First-principles data

## Au$_4$CuGa (Cmmm)
DFT-r2SCAN results
density of states within about 0.2 eV of the Fermi level: 0.287 states/eV per atom

## PtSe3TeV (Pm)
r²SCAN+D3(BJ)+SOC results
density of states within about 0.2 eV of the Fermi level: 0.135 states/eV per atom
largest spin moment on one atom: 1.377 μB
largest orbital moment on one atom, in size: 0.010 μB

## Pd$_5$Se$_2$ (C2/c), (001) surface plane, d$_{slab}$ = 10.9 Å
DFT-HSE06 results
density of states within about 0.2 eV of the Fermi level: 0.267 states/eV per atom

## ScZnIn2 (Cmcm), (001) surface, 7.4 Å film
r²SCAN+rVV10 results
remark: doubtful
density of states within about 0.2 eV of the Fermi level: 0.622 states/eV per atom

## CrAl (Imma), (110) surface plane, d$_{slab}$ = 3.7 Å
DFT (LDA) results
density of states within about 0.2 eV of the Fermi level: 0.837 states/eV per atom

## LiMgPdSn (F$\bar{4}$3m)
r²SCAN+rVV10 results
density of states within about 0.2 eV of the Fermi level: 0.257 states/eV per atom
mean Fermi velocity: 10.22 10⁵ m/s

## Y$_2$Hf$_2$N$_3$ (C2/m), (001) surface plane, d$_{slab}$ = 10.9 Å
r²SCAN+SOC results
density of states within about 0.2 eV of the Fermi level: 0.451 states/eV per atom

## SrRu$_2$Ge$_2$ (I4/mmm), (101) surface plane, d$_{slab}$ = 4.0 Å
DFT-r2SCAN results
density of states within about 0.2 eV of the Fermi level: 0.853 states/eV per atom

## V5Mo (C2/m), (100) surface, 11.0 Å film
optB88-vdW results
density of states within about 0.2 eV of the Fermi level: 1.458 states/eV per atom

## Sc$_6$FeZn$_5$ (Immm), (001) surface plane, d$_{slab}$ = 6.9 Å
DFT-PBEsol results
density of states within about 0.2 eV of the Fermi level: 0.868 states/eV per atom

## Ta$_2$CrS$_5$Se (Cm), isolated sheet, thickness of 2 layers
DFT-PBEsol results
density of states within about 0.2 eV of the Fermi level: 0.414 states/eV per atom
spin polarisation near the Fermi level: -97.23 %
largest spin moment on one atom: 2.204 μB

## U$_2$PN$_2$ (P$\bar{3}$m1), (11$\bar{2}$0) surface plane, d$_{slab}$ = 3.7 Å
DFT (LDA) results
density of states within about 0.2 eV of the Fermi level: 2.439 states/eV per atom
spin polarisation near the Fermi level: 87.91 %
largest spin moment on one atom: 1.044 μB

## Ca$_3$AgIn$_2$ (P4/mmm), (110) surface plane, d$_{slab}$ = 5.2 Å
DFT-HSE06 results
remark: doubtful
density of states within about 0.2 eV of the Fermi level: 0.413 states/eV per atom

## Cu8In (I4/mmm), (110) surface, 11.0 Å film
DFT-HSE06 results
density of states within about 0.2 eV of the Fermi level: 0.249 states/eV per atom

## Sc$_3$Ni$_2$Ga (P4/mmm)
HISS results
density of states within about 0.2 eV of the Fermi level: 0.409 states/eV per atom

## Cu$_5$Al$_4$ (I4/mmm), (110) surface plane, d$_{slab}$ = 16.7 Å
DFT-r2SCAN results
density of states within about 0.2 eV of the Fermi level: 0.328 states/eV per atom